First-principles data

HSE06 predicts that substitutional Sr on the Hf site next to an interstitial Cu atom in monoclinic HfO$_2$ (charge 0, spin 1/2, about C1 symmetry, nucleus: Sr with 7 O at 2.27 to 2.48 Å, part of the defect, 3.04 Å from the atom with the most spin) (remark: the isotropic part lacks core polarization) has an isotropic ⁸⁷Sr hyperfine coupling a of 0.68 MHz and an axial ⁸⁷Sr hyperfine coupling b (A∥ = a + 2b) of 0.03 MHz.

PBEsol on HSE06 geometries gives Na on Sr's site next to Sc on Ti's site in tetragonal SrTiO3 (space group I4/mcm) (charge -1, spin 1/2, about C1 symmetry, nucleus: Sr with 12 O at 2.63 to 2.88 Å, 2.87 Å from the atom with the most spin) (remark: this charge is never the stable one; some of the distortion may be the host's own; the isotropic part lacks core polarization) an isotropic ⁸⁷Sr hyperfine coupling a of 2.05 MHz and an axial ⁸⁷Sr hyperfine coupling b (A∥ = a + 2b) of -0.08 MHz.